First-principles data

Task: estimate the DFT (PBEsol) result for the hexagonal PdCu2Sn2(11-20) surface (P-6m2) (6.6 Å thin film).
Answer: D(E) averaged from about 0.2 eV below to about 0.2 eV above EF 0.461 states/eV per atom

Q: What does DFT (LDA) give for the hexagonal Ag2V3S6Te(10-10) surface (P-62m) (4.7 Å thin film)?
A: The D(E) averaged from about 0.2 eV below to about 0.2 eV above EF is 0.582 states/eV per atom.

Q: What does DFT (PBEsol) give for tetragonal RhCo2Ni (P4mm)?
A: The D(E) averaged from about 0.2 eV below to about 0.2 eV above EF is 1.291 states/eV per atom, the mean Fermi velocity ⟨vF⟩ is 2.858 10⁵ m/s, the spin polarisation of the electronic states near the Fermi level is -30.94 %, the isotropic shear modulus μ (Hill approximation) is 121.9 GPa, the modulus of elasticity (Hill average) is 313.0 GPa and the C11 is 430.3 GPa.

Task: estimate the DFT (LDA) result for the (100) surface of TaNbSn (I4mm) (8.8 Å film).
Answer: D(E) averaged from about 0.2 eV below to about 0.2 eV above EF 0.697 states/eV per atom

Task: estimate the SCAN+rVV10 result for the tetragonal CaMg4Pd2(001) surface (P42/mnm) (4.4 Å thin film) (remark: doubtful).
Answer: D(E) averaged from about 0.2 eV below to about 0.2 eV above EF 0.457 states/eV per atom

Task: estimate the DFT (LDA) result for the cubic HfPtNiIn(110) surface (F-43m) (11.3 Å thin film).
Answer: D(E) averaged from about 0.2 eV below to about 0.2 eV above EF 0.596 states/eV per atom

Task: estimate the vdW-DF-C09 result for the monoclinic PtCu3Zn(100) surface (C2/m) (8.2 Å thin film).
Answer: D(E) averaged from about 0.2 eV below to about 0.2 eV above EF 0.332 states/eV per atom

Task: estimate the HISS result for a (100) slab of Ti2Pd2Ag (ca. 15 Å thick, in the ordered crystal's own setting, outermost Pd sites occupied by Ni).
Answer: D(E) averaged from about 0.2 eV below to about 0.2 eV above EF 0.350 states/eV per atom, spin polarisation of the electronic states near the Fermi level 2.30 % and maximum local spin moment 1.245 Bohr magnetons

Task: estimate the r²SCAN+SOC result for the orthorhombic Hf3P(010) surface (Cmcm) (15.4 Å thin film).
Answer: D(E) averaged from about 0.2 eV below to about 0.2 eV above EF 0.826 states/eV per atom

Q: What does DFT (PBEsol) give for the trigonal MnIr3Al2(10-10) surface (P-3m1) (7.3 Å thin film)?
A: The D(E) averaged from about 0.2 eV below to about 0.2 eV above EF is 0.723 states/eV per atom, the spin polarisation of the electronic states near the Fermi level is 14.03 % and the maximum local spin moment is 3.089 Bohr magnetons.

Task: estimate the DFT (LDA) result for LaZrPd2 (P4/mmm).
Answer: D(E) averaged from about 0.2 eV below to about 0.2 eV above EF 0.997 states/eV per atom and mean Fermi velocity ⟨vF⟩ 3.652 10⁵ m/s

Task: estimate the DFT (PBEsol) result for tetragonal ScHf4N4 (I4/m).
Answer: D(E) averaged from about 0.2 eV below to about 0.2 eV above EF 0.332 states/eV per atom, isotropic shear modulus μ (Hill approximation) 141.9 GPa, modulus of elasticity (Hill average) 351.3 GPa, C11 401.4 GPa, C12 131.2 GPa and C13 111.0 GPa

Task: estimate the DFT (PBEsol) result for the (010) surface of Ca2GaAl2 (C2/m) (8.9 Å film).
Answer: D(E) averaged from about 0.2 eV below to about 0.2 eV above EF 0.634 states/eV per atom

Task: estimate the DFT (PBEsol) result for the rhombohedral Ta4Nb3(0001) surface (R-3m) (13.2 Å thin film).
Answer: D(E) averaged from about 0.2 eV below to about 0.2 eV above EF 1.209 states/eV per atom

Q: What does DFT (PBEsol) give for the tetragonal FrK2CrO4(100) surface (I-42m) (15.9 Å thin film)?
A: The D(E) averaged from about 0.2 eV below to about 0.2 eV above EF is 0.623 states/eV per atom, the spin polarisation of the electronic states near the Fermi level is 99.96 % and the maximum local spin moment is 0.846 Bohr magnetons.

Q: What does hybrid DFT (HSE06) give for tetragonal IrCo2Al (P4/mmm)?
A: The D(E) averaged from about 0.2 eV below to about 0.2 eV above EF is 0.507 states/eV per atom and the mean Fermi velocity ⟨vF⟩ is 5.279 10⁵ m/s.

Task: estimate the DFT (PBEsol) result for the monoclinic Ba2In3Bi2(100) surface (C2/m) (5.8 Å thin film).
Answer: D(E) averaged from about 0.2 eV below to about 0.2 eV above EF 0.383 states/eV per atom

Task: estimate the HSEsol result for the monoclinic Ba4AuAg2(110) surface (C2/m) (13.8 Å thin film).
Answer: D(E) averaged from about 0.2 eV below to about 0.2 eV above EF 0.664 states/eV per atom

Task: estimate the DFT (r2SCAN) result for the rhombohedral SrPdNiZn(11-20) surface (R3m) (6.4 Å thin film).
Answer: D(E) averaged from about 0.2 eV below to about 0.2 eV above EF 0.629 states/eV per atom

Task: estimate the HSEsol+SOC result for hexagonal TaW2MoN4 (P-6m2).
Answer: D(E) averaged from about 0.2 eV below to about 0.2 eV above EF 0.284 states/eV per atom

Task: estimate the EV93 result for the trigonal PtNiAgAl3(11-20) surface (P3m1) (5.8 Å thin film).
Answer: D(E) averaged from about 0.2 eV below to about 0.2 eV above EF 0.436 states/eV per atom

Q: What does hybrid DFT (HSE06) give for the tetragonal NbNi8(100) surface (I4/mmm) (15.0 Å thin film)?
A: The D(E) averaged from about 0.2 eV below to about 0.2 eV above EF is 0.274 states/eV per atom, the spin polarisation of the electronic states near the Fermi level is 18.25 % and the maximum local spin moment is 0.934 Bohr magnetons.

Task: estimate the hybrid DFT (HSE06) result for trigonal CoNiCu4 (P3m1).
Answer: D(E) averaged from about 0.2 eV below to about 0.2 eV above EF 0.295 states/eV per atom, spin polarisation of the electronic states near the Fermi level -25.90 % and maximum local spin moment 2.151 Bohr magnetons

Q: What does SOGGA give for the (001) surface of Co5Ga6 (Immm) (18.0 Å film)?
A: The D(E) averaged from about 0.2 eV below to about 0.2 eV above EF is 0.565 states/eV per atom.